Calculated properties

Compound & Space group & System & Method & Conduction band minimum below the vacuum level [eV] \\
\hline
cubic perovskite potassium manganese fluoride(210) surface & Pm-3m, No. 221 & MnF$_2$-terminated, with KF beneath, from the bulk band edges & r2SCAN+U & 1.0 \\
pyrite iron disulfide(110) surface & Pa-3, No. 205 & S-terminated, with Fe$_2$S$_2$ beneath, from the bulk band edges & r2SCAN & 4.8 \\
Ba4HfTi3O12 & I4mm & (100) surface, ending in Ba4O4 over HfTi3O8, from the bulk band edges & r2SCAN & 0.7 \\
La3BeInS7 & P63 & (10-10) surface, ending in half a plane of In over S, from the bulk band edges & r2SCAN & 3.4 \\
La$_2$LiSbO$_6$(010) surface & P2$_1$/c, No. 14 & O-terminated, with O and La beneath, from the bulk band edges & r2SCAN & 1.6 \\
Ba$_3$CoC$_3$N$_3$(0001) surface & P6$_3$/m, No. 176 & Ba$_3$CoC$_3$N$_3$-terminated, with Ba$_3$CoC$_3$N$_3$ beneath, from the bulk band edges & HSE06 & 1.1 \\
InCu$_2$O$_4$(110) surface & I4$_1$/a, No. 88 & O-terminated, with In beneath, from the bulk band edges & r2SCAN & 5.9 \\
Si2BAs & I-42d & (101) surface, ending in half a plane of Si over As, from the bulk band edges & r2SCAN & 4.7 \\
AgLaBaSe$_2$S(001) surface & Cmcm, No. 63 & terminated by half a plane of BaAgS, with Se beneath, from the bulk band edges & r2SCAN+rVV10 & 2.9 \\
MnNa$_6$O$_4$(10-10) surface & P6$_3$mc, No. 186 & Na-terminated, with 2 Na beneath, from the bulk band edges & r2SCAN+U & 0.8 \\
NiMgO$_3$(01-12) surface & R-3, No. 148 & O-terminated, with O and Mg beneath, from the bulk band edges & HSE06 & 4.5 \\
Rh$_2$SrF$_{11}$(101) surface & I4/mcm, No. 140 & F-terminated, with F and F beneath, from the bulk band edges & HSE06 & 8.2 \\
orthorhombic MoBi$_2$O$_6$(100) surface & - & O-terminated, with half a plane of O, Mo, 2 Bi, half a plane of O and 3 O beneath, from the bulk band edges & HSE06 & 3.6 \\
LiK$_3$Si$_4$(010) surface & Pnma, No. 62 & terminated by half a plane of Li, with K beneath, from the bulk band edges & r2SCAN & 1.0 \\
BaTe$_2$F$_{10}$(20-1) surface & C2/c, No. 15 & terminated by 2 F, with F beneath, from the bulk band edges & HSE06 & 2.4 \\
CuCaO$_2$(100) surface & P4/mmm, No. 123 & CaO-terminated, with CuO beneath, from the bulk band edges & HSE06 & 2.2 \\